According to DFT-r2SCAN, Y₄As₃N in Pm-3m has a mass density of 5.497 g cm⁻³, a mean nearest-neighbor separation of 2.821 Å, a lattice parameter a of 5.642 Å, an average distance from N to its 6 nearest neighbors of 2.821 Å and an average distance from As to its 6 nearest neighbors of 2.821 Å.

According to PET-MAD-S 1.6+D3(BJ) (machine-learned potential), ordered Sn₁.₅Si₁.₅Pb in P3m1 (+0.5% (10-10) biaxial strain) has a lowest zone-centre optic mode frequency (negative when imaginary) of 31.50 1/cm.

According to DFT-PBEsol, TaLaCaSrO₆ in Cm has a conduction-band effective mass of 0.84 m_e.

According to BEEF-vdW, ordered Ta₀.₅Nb₀.₅Mo₄ in Cmmm (+2% (001) biaxial strain) has an average in-plane stress (tensile positive) of 6.771 GPa.